In the lab, TiGe (orthorhombic, Pmm2) shows a density of 5.86 g/cm³. According to DFT-LDA, TiGe (No. 225) has a density ρ of 6.130 g/cc, an average distance from each atom to its closest neighbor of 2.537 Å, a lattice parameter a of 5.073 Å and an average nearest-neighbor distance at the 6-coordinate Ti site of 2.537 Å.
At the GGA-PBEsol level, Ag6Cl5I (Cmmm) shows a density ρ of 6.151 g/cc, an average distance from each atom to its closest neighbor of 2.682 Å, a lattice parameter a of 5.598 Å, a unit-cell edge length b of 16.44 Å, a c-axis length of 5.581 Å and an average nearest-neighbor distance at the 6-coordinate Ag site of 2.777 Å.